Computed values

Crystal & Symmetry & System & Method & Remark & Result \\
\hline
Al3 Ru2 & I4/mmm, No. 139 & helium interstitial (Heᵢ), another low-energy site, He with 1 Al and 1 Ru neighbors, 1.14 Å from the nearest ideal Al lattice position & r2SCAN & - & He Bader charge -0.20 e; V_Bader(He) 4.5 Å^3 \\
dititanium nitride (Ti₂N) & P4₂/mnm, No. 136 & He trapped at a vacancy of Ti, He coordinated by 3 N & r2SCAN & - & He Bader charge -0.09 e; V_Bader(He) 5.9 Å^3 \\
GeSe glass & - & one He atom, at the top of the barrier in one periodic cell's bottleneck, closest contact 2.60 Å between He of the gas and Se of the glass, opening centred 2.15 Å from the nearest atom of the undisturbed structure & r²SCAN+rVV10 & a learned potential made the glass & q_Bader(He) -0.04 e; greatest distance moved by any atom of the glass 0.48 Å; glass deformation energy E_def 0.20 eV \\
CaMgSi₂O₆ glass & - & one He atom, at one cell's bottleneck, in a ring of 2 Mg, 3 Si and 5 O atoms, centred 1.86 Å from the nearest atom of the undisturbed glass, closest contact He to O 2.12 Å, at the transition state & r²SCAN+rVV10 & a learned potential made the glass & q_Bader(He) -0.04 e; greatest distance moved by any atom of the glass 0.29 Å; glass deformation energy E_def 0.22 eV \\